Rb3Mn2Cl9 [C2/c] | r2SCAN+U+rVV10 | magnetic moment 0.00 μB per atom